HSE06 predicts that W6BeO12 [P1] has a theoretical least direct gap of 2.47 eV.

r2SCAN predicts that LiNi2Sn [Fm-3m] has a formation energy of -0.2 eV per atom.

r2SCAN gives SrGd3Ti4O12 [Pm] a bulk modulus of 189 GPa.

r2SCAN predicts that SrMg(TeO3)2 [P21/c] has a lattice thermal conductivity in its best direction at 300 K by the Boltzmann equation in r2SCAN of 1.53 W/(m K).

r2SCAN predicts that the (100) surface of Ta4Co4AlGe3 [P-43m] (no spin) has a surface energy of 2.5 J/m².

r2SCAN gives Nb12Ta6Bi4O13 [P4/mmm] an energy above competing phases of 63 meV/atom, a cohesive energy of 6.48 eV/atom and a states at Fermi level of 0.41 per eV per atom.

r2SCAN+rVV10, without spin-orbit coupling, at 300 K gives NbKS2 [P-6m2] a density-of-states mass of the electrons of 4.10 mₑ and a density-of-states mass of the holes of 0.57 mₑ.

r2SCAN+rVV10 predicts that HfSBr [R3m] has a formation energy of -1.5 eV per atom.

r2SCAN gives W6HfO12 [R-3] a bulk modulus of 122 GPa.

r2SCAN+rVV10 gives delafossite ScCuO2 [R-3m] a bulk modulus of 153 GPa.

r2SCAN predicts that the (001) surface of TiO2 [Pbcn] has a surface energy of 1.3 J/m². In experiments on TiO2 (rutile, P42/mnm), the mean surface energy is 2.2 J/m² (anhydrous surface).

DD-RSH-CAM with spin-orbit coupling gives Sr2Ba2AsPH2 [P2_1/m] a theoretical band gap of 1.7 eV.

r2SCAN+U predicts that V2AlO4 [I4_1/amd] has a formation energy of -2.8 eV per atom.

r2SCAN+rVV10 predicts that Bi5K11O12 [Cm] has a frequency of ²⁰⁹Bi's highest NQR line of 249.3 MHz.

DD-RSH-CAM with spin-orbit coupling gives BeZnS2 [I-42d] a theoretical excess of the least direct gap over the band gap by DD-RSH-CAM of 0.00 eV.

r2SCAN+rVV10 predicts that AsTeSe4 [C2/m] has a bulk modulus of 37 GPa.

r2SCAN+rVV10 predicts that AlHg2AgTe4 [I-42m] (temperature: 300) has a lattice thermal conductivity along c at 300 K by the Boltzmann equation in r2SCAN of 0.43 W/(m K).

r2SCAN gives Mn3GeO8 [Pmmm] (remark: without scattering by spins) a lattice thermal conductivity along a at 300 K by the Boltzmann equation in r2SCAN of 30.75 W/(m K), a lattice thermal conductivity along b at 300 K by the Boltzmann equation in r2SCAN of 33.96 W/(m K), a lattice thermal conductivity along c at 300 K by the Boltzmann equation in r2SCAN of 65.57 W/(m K), a mean lattice thermal conductivity with one isotope of each element at 300 K by the Boltzmann equation in r2SCAN of 44.23 W/(m K) and a lattice thermal conductivity in its best direction at 300 K by the Boltzmann equation in r2SCAN of 65.57 W/(m K).

r2SCAN+rVV10 gives LaYZnGaGeAsO2 [R3m] a theoretical least direct gap of 0.62 eV.

r2SCAN predicts that the (112) surface of TiGa2ZnN4 [I-42m] (remark: may be polar) has a surface energy of 2.3 J/m².

r2SCAN+rVV10 gives GeSi [Pnma] a bulk modulus of 87 GPa.

r2SCAN gives Ni2LaAs2 [I4/mmm] a net magnetic moment of 0.0 μB per atom.

r2SCAN+rVV10 gives WYB4 [Cmmm] a density of 8.28 g/cm³, an energy above competing phases of 7 meV/atom, a cohesive energy of 6.97 eV/atom and a states at Fermi level of 0.05 per eV per atom.

r2SCAN predicts that LuLa3BaSi3O13 [P6_3] has a net magnetic moment of 0.0 μB per atom.

r2SCAN gives Ga5Au3Ba2 [Ibam] a resistivity at 300 K of 59 μΩ cm.

strained cells' levels (r2SCAN, without spin-orbit coupling) predicts that Sb2Te3 [P-3m1] (temperature: 300, bands: hse06, carriers: holes, doping: 19) has a holes' deformation potential of 6.2 eV.

r2SCAN+rVV10 gives Ga3InSe4 [P6_3mc] a bulk modulus of 31 GPa.

r2SCAN predicts that Pt3Mg2O8 [R-3m] has a formation energy of -1.2 eV per atom.

r2SCAN+U predicts that MnNi3O6 [R3] has a shear modulus of 108 GPa and a Young's modulus of 276 GPa.

r2SCAN predicts that CaO2 [Immm] has a density of 3.15 g/cm³, an energy above competing phases of 21 meV/atom and a cohesive energy of 4.71 eV/atom. Experimentally, CaO2 (I4/mmm) has a density of 3.23 g/cm³.

r2SCAN predicts that AlZn3 [R-3m] has a density of 6.26 g/cm³, an energy above competing phases of 27 meV/atom, a cohesive energy of 1.98 eV/atom and a states at Fermi level of 0.26 per eV per atom.

r2SCAN predicts that TiSi2O3N2 [Cmcm] has a volume of 10 Å³ per atom.